DFT results

Calculations on the band of the bend of OH bonded to Si (the 3rd highest in wavenumber of 3 such; one mode per cell) at the reacting site after the step O-H* + Mo(NtBu)2(NMe2)2 → O-Mo(NtBu)2(NMe2)* + HNMe2 on α-cristobalite SiO2(101) with 4.9 single silanols per nm² (1.6 nm² cell) with r2SCAN+rVV10 (remark: not checked against measurements; the product may have lower forms; less sure, as it couples to atoms that were held) yield an out-of-plane IR intensity per cell of 29 km/mol.
Calculations on Co at the C position (CoC) in 4H-silicon carbide (4H polytype, quasi-cubic (k) C site, charge -1, Co relaxed off the site, like an interstitial beside a vacancy, no free-carrier scattering, 1e20 defects/cm³, averaged over directions) with HSE06 (partly with r2SCAN force constants) + T-matrix and Boltzmann transport (remark: the same calculation in r2SCAN missed its lab check on dopants that give free carriers; the defect's scattering is probably a little low; from a small supercell, whose images affect the defect strongly) yield a loss of lattice thermal conductivity (LTC) at room temperature of 67 % and an excess thermal resistivity at room temperature of 4.4 m K/kW.
Calculations on a surface O atom (bonded to Al, and to Si of the adsorbate; 0.1 Å below the adsorbate-free surface's top heavy atom) beside the adsorbed product of the step O-H* + SiMe3(NMe2) → O-SiMe3* + HNMe2 on amorphous Al₂O₃ surface with OH at an areal density of 7.2 nm⁻² (coverage 0.90 per nm²) with PBEsol ΔSCF on r2SCAN+rVV10 geometries (remark: its lab check passed, but had no case like this; one small patch, and a learned potential made the glass; the surface is metastable, as it has a lower form; the product may have lower forms) yield a BE(O 1s) relative to E_vac of the surface prior to adsorption (single-line experimental calibration) of 535.44 eV and a XPS chemical shift of O 1s from the substrate component of -0.60 eV.
Calculations on H_i in a-In-Ga-Zn-O (In:Ga:Zn = 2:1:1) (171-atom sample no. 5) with DFT (r2SCAN) (remark: a learned potential made the glass; not checked against measurements; the RPA puts such levels lower in energy) yield a conduction band minimum minus the (+1/-1) transition level from the lowest formation energy over sites in each charge state (only the hydride included for -1) of -1.27 eV.
Calculations on H_i in a-In-Ga-Zn-O (In:Ga:Zn = 10:1:1) (mean over sites) with HISS + transition-state theory with r2SCAN prefactors (remark: a learned potential made the glass; not checked against measurements) yield a log10(rate/s⁻¹) at T = 100 °C, Grotthuss-type proton hop from O to O with the lowest barrier, charge +1 of 3.7, a log10(rate/s⁻¹) at T = 250 °C, Grotthuss-type proton hop from O to O with the lowest barrier, charge +1 of 6.3 and a log10(rate/s⁻¹) at T = 400 °C, Grotthuss-type proton hop from O to O with the lowest barrier, charge +1 of 7.8.
Calculations on the nearest metal to an H on metal at an O vacancy holding one H (charge -1; with two electrons trapped on metals) in amorphous indium-zinc oxide (1:5 In:Zn) with LAK ΔSCF on r2SCAN geometries (remark: not checked against measurements; a learned potential made the glass; most sites may ionize in a larger cell; most sites are probably less stable than at charge +1) yield a 1σ of the Zn 2p CLS (N = 4 sites with Zn as that atom) of 0.34 eV.
With HSE06 on r2SCAN geometries, we obtain for a Ga atom (bonded to 5 O; 3.88 Å from the defect) at interstitial H (charge -1; as H on metal; nearest metals In at 1.7 Å, In at 2.4 Å, In at 3.1 Å, Zn at 3.3 Å and Zn at 3.6 Å) in amorphous In-Ga-Zn oxide (In:Ga:Zn = 4:2:3) (remark: such values missed their lab check; a learned potential made the glass; usually not the lowest form at this charge) a nuclear quadrupole coupling constant C_Q of ⁷¹Ga of 14.2 MHz.
With LDA on r2SCAN+rVV10 geometries, we obtain for a wurtzite Al₀.₆₇Sc₀.₃₃N(0001) film sandwiched between Ir-terminated IrAl(001) electrodes under short-circuit conditions (8 cation planes thick, ordered alloy with zigzag chains of the rarer cation, CsCl-type IrAl strained to fit the film, abrupt single-domain model) (remark: not checked against measurements; the electrode is strained by up to 5.7%) an out-of-plane internal field E_int in the film (positive if parallel to the polarization) of -2.3 MV/cm.
Calculations on the complex formed by the H interstitial and C at the Si position (Hᵢ–C_Si) in β-silicon nitride (charge 0, spin 1/2, about Cs symmetry, nucleus: Si with 4 N at 1.72 to 1.77 Å, 2.72 Å from the atom with the most spin, mean of 2 alike) with hybrid DFT (HSE06) (remark: this charge is never the stable one) yield a Voronoi spin population of the atom of 0.009 electrons, a s contribution to the site's PAW-sphere spin magnetisation of 0.003 electrons, a spin-up minus spin-down p occupation in the atom's PAW sphere of 0.003 electrons and an integrated d spin density inside the atomic PAW sphere of 0.002 electrons.
Calculations on gaseous Mg(SH) (name: (sulfanyl)magnesium) with ωB97M-V//ωB97X-D3(BJ) yield a Mg(3s) character of the attached electron's orbital at the anion's equilibrium geometry of 72 %, a S(3p) character of the attached electron's orbital at the anion's equilibrium geometry of 16 %, a contribution from outside the free atoms' occupied shells to the extra electron's orbital in the optimised anion of 10 % and a root-mean-square orbital radius r_rms of the excess electron (relaxed anion) of 2.5 angstrom.
Calculations on a Ga atom (bonded to 5 O; 3.65 Å from the defect) at interstitial H (charge +1; as a hydroxyl; nearest metals In at 2.6 Å, In at 2.7 Å, Ga at 2.8 Å, In at 2.8 Å and Ga at 2.9 Å) in amorphous indium-gallium oxide (1:1 In:Ga) with DFT (r2SCAN) (remark: such values missed their lab check; a learned potential made the glass) yield a nuclear quadrupole coupling constant C_Q of ⁷¹Ga of -19.7 MHz and an EFG tensor asymmetry of 0.64.
With r2SCAN+rVV10, we obtain for monoclinic (P21/c) HfO2 with La on 6.25% of the cation sites, Al on 6.25% of the cation sites and compensating vacancies on 3.12% of the O sites (stress-free, one quasi-random Hf28La2Al2O62 cell) (remark: not checked against measurements) a mean electronic dielectric constant of 4.48.
Calculations on CH3CH2CH2C adsorbed on Rh(211) with optB88-vdW//rev-vdW-DF2 (remark: the same calculation in rev-vdW-DF2 missed its lab check) yield a ΔE_form (ref. CH₄(g) and H₂(g)) of 2.08 eV.
Calculations on the reaction Ru(tmm)* + O* → Ru(CH2C(CH)CH2)* + OH* on Ru(0001) (tmm: trimethylenemethane) with harmonic transition-state theory on optB88-vdW//rev-vdW-DF2 (remark: the same calculation in rev-vdW-DF2 missed its lab check on barriers) yield a lg(kf/s⁻¹) at 200 °C, site-normalised, unit coverages of -2.1, a lg(kf/s⁻¹) at 300 °C, site-normalised, unit coverages of 0.5, a lg(kf/s⁻¹) at 400 °C, site-normalised, unit coverages of 2.4 and a log10 of the backward rate constant in site⁻¹ s⁻¹ at 300 °C and unit coverages of 3.0.
Calculations on gaseous BOF (name: fluorooxoboron) with ωB97M-V//ωB97X-D3(BJ) yield an O 2p character of the vertically ionized orbital of 78 %, a B 2p character of the vertically ionized orbital of 12 %, a F 2p character of the vertically ionized orbital of 7 % and a r.m.s. radius of the orbital that loses an electron on vertical ionisation of 1.1 angstrom.
With scalar-relativistic ωB97M-V, we obtain for a free pair of neutral lanthanum and hafnium atoms (lowest electronic state found, classical scattering by the repulsive part of the potential, by centre-of-mass energy) (remark: not checked against measurements) a diffusion cross section at 100 eV of 5.65 Å², a diffusion cross section at 300 eV of 3.68 Å², a diffusion cross section at 1000 eV of 2.12 Å² and a diffusion cross section at 3000 eV of 1.20 Å².
With PBEsol on r2SCAN+rVV10 geometries, we obtain for a tetragonal PbTiO₃(001) film (space group P4mm) between two short-circuited SrO-terminated SrRuO₃(001) electrodes (21 cation planes thick, ending in TiO2, cubic perovskite SrRuO3 strained to fit the film, abrupt single-domain model) (remark: the same calculation in HSE06 missed its lab check; sensitive to spin; carriers spilled into the film in r2SCAN+rVV10, so barriers and fields reflect a pinned band edge, not the interface) an EC − EF at the interface that the polarisation points away from of 1.23 eV, an electron injection barrier at the electrode to which the polarization points of -0.23 eV, a hole barrier Φh at the interface with negative bound polarization charge of 0.36 eV and a hole barrier height for polarization directed toward the interface of 1.83 eV.
Calculations on an O atom (bonded to 2 In and 2 Zn at 1.97 to 2.21 Å) in amorphous InGaZnO₄ generated with a cooling rate of 270 K/ps (defect-free, quenched sample 4) with LAK on r2SCAN geometries (remark: such values missed their lab check; a learned potential made the glass) yield a ¹⁷O C_Q of 2.69 MHz.
With a collision-limit estimate on r2SCAN-D4//PBE0-D3(BJ), we obtain for the gas-phase reaction Sr(OH)2 → Sr(OH) + OH (remark: not checked against measurements) a maximum possible log10 k∞ at 200 °C, k∞ in s⁻¹ of -30.0, a maximum possible log10 k∞ at 300 °C, k∞ in s⁻¹ of -21.8 and a maximum possible log10 k∞ at 400 °C, k∞ in s⁻¹ of -16.1.
With PBEsol ΔSCF on r2SCAN geometries, we obtain for a Ge self-interstitial (Geᵢ) in zinc-blende SiGe (F4̄3m) (an ordered alloy, charge +2, atom: Si with 5 Ge at 2.40 to 2.53 Å, 2.5 Å from the defect) (remark: such values missed their lab check; one k-point can split like atoms by about 0.3 eV; the frozen core may make Si's shifts 10 to 20% too large) a Si 2p core-level shift relative to the perfect crystal of 0.76 eV.
Calculations on a C atom (in C3H9Si; bonded to 3 H and Si; one of 3 alike) of reacted SiMe3(NHSiMe3) (split into C3H9Si (on O) and C3H10NSi (on Hf)) on pristine monoclinic HfO₂(1̄11) (coverage 0.76 per nm²) with r2SCAN on r2SCAN+rVV10 geometries (remark: other products may be lower) yield a ground-state partial charge on C from Bader analysis of -0.79 e, a final-state partial charge on C from Bader analysis, including the charge of the core hole of -1.42 e, a Bader electrons gained by the adsorbate upon core-hole creation (overestimates the charge transfer) of 0.13 and a max–min spread in initial-state C 1s chemical shifts among like atoms of 0.22 eV.
With r2SCAN + spin-orbit coupling, we obtain for LuCu2Si2 (I4/mmm) (r2SCAN structure) a ballistic-limit conductance per cross-sectional area, current crossing the (001) plane of 0.391 ×10¹⁵ S/m², a ballistic-limit conductance per cross-sectional area, current crossing the (100) plane of 0.422 ×10¹⁵ S/m², a ballistic-limit conductance per cross-sectional area, current crossing the (110) plane of 0.403 ×10¹⁵ S/m², a ballistic-limit conductance per cross-sectional area, current crossing the (101) plane of 0.422 ×10¹⁵ S/m² and a ballistic-limit conductance per cross-sectional area, current crossing the (111) plane of 0.404 ×10¹⁵ S/m².
Calculations on a single Ni_Si defect 1.4 Å beneath the Si-terminated NiSi₂(111) surface with rev-vdW-DF2 (remark: this method missed its lab check on pure metals) yield a substitution energy E_sub (Ni from FM bulk Ni, Si to bulk Si) of -0.09 eV and a solute segregation energy (zero at the corresponding site 4.6 Å deep, negative where this site is more stable) of 0.37 eV.
With optB88-vdW//r2SCAN+rVV10, we obtain for the reaction Ru(dmbd)(CO)3 → Ru(dmbd)(CO)2* + CO (Ru(dmbd)(CO)3 = tricarbonyl(2,3-dimethylbutadiene)ruthenium) on amorphous TiO2 with 4.1 OH per nm² (1.46 nm² cell) (remark: r2SCAN+rVV10 missed its lab check on barriers; one patch of a glass that a learned potential made) an activation energy from the adsorbed state of 1.72 eV and an ETS − E(separated reactants) of 0.55 eV.